Formula & Symmetry & Case & Method & Remark & Result \\
\hline
Ba$_{2}$Sn$_{3}$O$_{8}$ & C2/m & Al replacing Sn ($\mathrm{Al_{Sn}}$), site at 0 0 0, multiplicity 2, Wyckoff letter a & r²SCAN with HSE06 band edges & - & acceptor level (−/0) above E$_{v}$ 1.80 eV; acceptor level (−/0) below E$_{c}$ 2.06 eV \\
AgCu$_{2}$SbS$_{4}$ & I$\bar{4}$2m & W replacing Sb ($\mathrm{W_{Sb}}$) & r²SCAN with HSE06 band edges & - & donor level (0/+) above E$_{v}$ 0.70 eV; donor level (0/+) below E$_{c}$ 0.01 eV \\
baddeleyite (ZrO$_{2}$) & - & Ca–vacancy complex ($\mathrm{Ca_{Zr}}$–$\mathrm{V_{O}}$) & hybrid DFT (HSE06) & the host may rearrange around Ca_Zr–v_O(+2); a lower state of Ca_Zr–v_O(+2) may be missing & transition level (0/2+) above E$_{v}$ 0.96 eV; transition level (0/2+) below E$_{c}$ 4.24 eV \\
SrCa(CO$_{3}$)$_{2}$ & Pmc2$_{1}$ & O monovacancy ($\mathrm{V_{O}}$), Wyck. 2b, frac. coords. 0.5 0.15 0.88 & r²SCAN with HSE06 band edges & - & double acceptor level (2−/−) above E$_{v}$ 6.53 eV; double acceptor level (2−/−) below E$_{c}$ 0.26 eV \\